DFT results

With r2SCAN+SOC, we obtain for InTi3 [P4/mmm, No. 123] a DOS near E_F (about ±0.2 eV) of 1.293 states/eV per atom. Calculations on beta-CeOPZn with BEEF-vdW yield a DOS near E_F (about ±0.2 eV) of 1.213 states/eV per atom, a spin polarization ratio near the Fermi energy of 99.81 % and a maximum atom-resolved spin moment of 0.903 μ_B.